When V-phase Sc2AlSi2 is calculated with r2SCAN, the rigidity modulus is 80.4 GPa and the E-modulus is 193 GPa.
We ran HSE06 on barium aluminum titanium oxide (Ba3Al10TiO20) (C2/m) and found that its calculated bandgap energy is 5.11 eV.
We ran r2SCANh on magnesium tin oxide (MgSnO3) (R3c) and found that its formation energy per atom is -2.31 eV per atom.
We ran r2SCAN on titanium niobium aluminum carbide (TiNb3Al2C2) (P3m1) and found that its phonon-limited resistivity at room temperature along the most conductive direction (r2SCAN, with any spin-orbit correction) is 18.39 μΩ cm.
When the Zr-Os-In compound Zr4Os2In5 (P2/m) is calculated with Eliashberg theory (on r2SCAN's linear response, with PBEsol's spin-orbit correction), the coherence length ξ of the defect-free superconductor from r2SCAN, with any correction for spin-orbit interaction is 161 nm, the electron–phonon coupling constant times mean square phonon energy (r2SCAN, including any spin–orbit correction) is 130 meV² and the logarithmic average phonon frequency ω_log is 12.7 meV.
We ran r2SCAN on scandium hafnium gallium germanide (ScHfGaGe3) (Amm2) and found that its middle principal plasma frequency normalised by the highest is 0.90, its solar absorption efficiency of a flat surface is 40 %, its visible light transmittance of a film 10 nm thick is 20 %, its LSPR quality factor −ε′/ε″ (λ = 633 nm) is 0.00, its optical reflectivity at a wavelength of 633 nm is 55 % and its ΔR between polarizations at 633 nm is 3 points.
When yttrium uranium oxide (Y6UO12) (R-3) is calculated with r2SCAN, the net spin moment is 0.00 μB/atom.
When Sc3Sb2Se (Immm) is calculated with r2SCAN+rVV10, the minimum plasma frequency over all directions is 3.53 eV, the ωp (maximum over directions) is 3.86 eV, the ωp (E ∥ a) is 3.54 eV, the intraband plasma frequency for b-axis polarisation is 3.86 eV, the unscreened plasma frequency along c is 3.53 eV and the √⟨v_F²⟩ is 5.82 10⁵ m/s.
When Sr5W3O14 (Aea2) is calculated with r2SCAN, the formation energy per atom is -2.88 eV per atom.
We ran r2SCAN on CuCo4S8 (F-43m) and found that its formation energy per atom is -0.43 eV per atom.
We ran r2SCAN on SrBi3 (Pm-3m) and found that its net spin moment is 0.00 μB/atom.
When Ca3MgTe4 (Cmmm) is calculated with r2SCAN+rVV10, the mass density is 4.46 g cm⁻³, the energy relative to the most stable decomposition products is 30 meV per atom and the cohesive energy (E_coh) is 3.98 eV per atom.